Calculated properties

Task: estimate the DFT-PBEsol result for Ti$_{8}$Mo$_{2}$NiPt intermetallic (I4/mmm) (remark: without LO-TO splitting).
Answer: highest-frequency Γ mode without LO–TO splitting 290 cm-1

Task: estimate the DFT-PBEsol result for HfPdNiCu intermetallic (Pmmm).
Answer: bulk modulus B 181 GPa

Q: What does rVV10 give for LiTeO$_{3}$F (C2/m)?
A: The Voigt–Reuss–Hill shear modulus is 11.10 GPa, the VRH Young's modulus is 28.50 GPa and the VRH Poisson's ratio is 0.284.

Q: What does DFT (LDA) give for SrMgAuAg intermetallic (R3m)?
A: The ΔH$_{f}$ is -0.49 eV/atom.

Task: estimate the TASK result for Sc$_{2}$YAlN$_{4}$ (scandium yttrium aluminum nitride) (P3m1).
Answer: electron effective mass m* 0.41 m_e

Task: estimate the DFT-HSE06 result for WCoPt intermetallic (Imm2).
Answer: DOS within ~0.2 eV of E$_{F}$ 0.453 states/eV per atom and avg. Fermi velocity v$_{F}$ 6.602 10⁵ m/s

Q: What does DFT-PBEsol give for MgSn2HgSe4 (P2/m)?
A: The DOS within ~0.2 eV of E$_{F}$ is 0.225 states/eV per atom, the Voigt–Reuss–Hill shear modulus is 19.72 GPa, the VRH Young's modulus is 53.39 GPa, the VRH Poisson's ratio is 0.354, the polycrystalline P-wave velocity is 3.605 km/s and the S-wave velocity of the polycrystalline material is 1.714 km/s.

Task: estimate the evGW0@r²SCAN result for K2YSbTe4 (P2/m).
Answer: theoretical band gap 1.97 eV

Q: What does DFT-r2SCAN give for BeMg$_{3}$Te$_{4}$ (beryllium magnesium telluride) (Cm)?
A: The average ε$_{∞}$ is 5.437 and the static refractive index n(0) averaged over directions is 2.332.

Task: estimate the DFT-HSE06 result for Ag2BiGaSe4 (I-4) (on the lattice of Ag2InGaSe4).
Answer: theoretical direct band gap 2.091 eV

Task: estimate the optB88-vdW result for B2 NiAl (Pm-3m) (+6.75% shear strain between [001] and [110]).
Answer: min. optical phonon freq. at Γ (imag. as negative) 234.2 cm-1

Task: estimate the r²SCAN+D4 result for cadmium gallate (P-42m).
Answer: electron effective mass m* 0.27 m_e

Q: What does DFT-r2SCAN give for Sc$_{2}$S (scandium sulfide) (P4/nmm)?
A: The electron-phonon resistivity at 300 K is 64.9 μΩ·cm.

Task: estimate the PET-OMAD-S (machine-learned potential) result for ordered MgSe$_{0.2}$Te$_{0.8}$ (I-4m2) (ε$_{biax}$ = -3% in the (001) plane).
Answer: cell volume per atom 31.1 Å³/atom

Task: estimate the DFT-r2SCAN result for NaLiSnF$_{6}$ (sodium lithium tin fluoride) (P312) (constrained to the NaLiTiF$_{6}$ lattice).
Answer: nearest-neighbor distance averaged over all atoms 1.997 angstrom and mean Sn-site bond distance (CN = 6) 1.970 angstrom

Q: What does DFT-r2SCAN give for CsPN$_{2}$ (Fd-3m)?
A: The electron effective mass m* is 0.39 m_e.

Task: estimate the PET-OMat-S (machine-learned potential) result for Sc6GaN7 (R-3).
Answer: elastic constant C$_{44}$ 119.2 GPa, VRH Poisson's ratio 0.224, polycrystalline P-wave velocity 8.946 km/s, S-wave velocity of the polycrystalline material 5.333 km/s and Debye temperature from elastic constants 782.5 K

Task: estimate the DFT-r2SCAN result for niobium nitride (Pm-3m).
Answer: DOS within ~0.2 eV of E$_{F}$ 0.795 states/eV per atom

Task: estimate the DFT-HSE06 result for B19 TiAu martensite (ε$_{biax}$ = +0.5% in the (001) plane).
Answer: magnetization M 0.65 Bohr magnetons per atom

Task: estimate the DFT-PBEsol result for RbLiZnO$_{2}$ (rubidium lithium zinc oxide) (P3m1).
Answer: Debye temperature from elastic constants 419.0 K

Task: estimate the DFT-HSE06 result for Cu$_{6}$AsN (Fm-3m).
Answer: maximum zone-centre vibrational frequency of the computational cell 609.9 cm-1

Task: estimate the DFT (LDA) result for BaRh$_{2}$Cd intermetallic (R-3m).
Answer: cell volume per atom 24.1 Å³/atom

Task: estimate the r²SCAN+rVV10+SOC result for Mg$_{2}$Hg$_{4}$STe$_{5}$ (P3m1).
Answer: ΔH$_{f}$ -0.48 eV/atom

Q: What does DFT-r2SCAN give for Ta$_{2}$Pd$_{3}$RhAl$_{2}$ intermetallic (I4mm)?
A: The DOS within ~0.4 eV of E$_{F}$ is 0.499 states/eV per atom, the maximum zone-centre vibrational frequency of the computational cell is 345.0 cm-1 and the TaRh$_{2}$Al–TaPd$_{2}$Al mixing energy (P4/mmm endmembers as reference) is -5.806 meV per atom.

Task: estimate the DFT-HSE06 result for Mg3Mn3Se4Te2 (P3m1) (+1% biaxial strain in the (0001) plane) (remark: not the ground state).
Answer: lattice strain Δd/d$_{0}$ of the (0001) planes -0.836 %

Q: What does DFT-r2SCAN give for Cd$_{3}$ZnSe$_{3}$Te (P3m1) (remark: doubtful)?
A: The c-axis κ$_{lat}$ at 300 K is 5.766 W/m-K.

Task: estimate the optB88-vdW result for In$_{3}$Ga$_{2}$P$_{4}$Sb (R3m).
Answer: cell volume per atom 25.9 Å³/atom

Q: What does DFT (LDA) give for AuCuSi (gold copper silicide) (F-43m)?
A: The ΔH$_{f}$ is -0.02 eV/atom.

Task: estimate the DFT-HSE06 result for beta-silicon nitride (uniaxial strain ε = -1.5% along [11-20]).
Answer: theoretical band gap 5.71 eV
Experimentally, unstrained Si3N4 (amorphous) has a band gap of 5.0 eV (298 K).

Q: What does SevenNet-l3i5 (machine-learned potential) give for Sr$_{3}$CaCl$_{4}$Br$_{4}$ (Cm)?
A: The ΔH$_{f}$ is -2.35 eV/atom.

Q: What does PET-OMAD-S (machine-learned potential) give for AgCd$_{2}$InSe$_{4}$ (silver cadmium indium selenide) (I-42m)?
A: The elastic constant C$_{44}$ is 21.70 GPa, the VRH Poisson's ratio is 0.367, the polycrystalline P-wave velocity is 3.530 km/s, the S-wave velocity of the polycrystalline material is 1.620 km/s and the Debye temperature from elastic constants is 179.6 K.

Task: estimate the EAM (force field) result for Cu3Pt (Pm-3m).
Answer: cell volume per atom 11.8 Å³/atom